Simulation summary

In2Al2P3Sb (No. 6) by HSE06 hybrid DFT => computed direct gap Eg,dir 0.716 eV